First-principles data

Within HSE06, the (010) surface of Y3RhPd2In2Sn (Amm2) (6.6 Å film) is found to have a calculated E$_{gap}$ of 0.00 eV.

WIrO$_4$(010) (Cmmm) (d$_{slab}$ = 10.0 Å) was studied in PBEsol, where its calculated E$_{gap}$ equals 0.00 eV.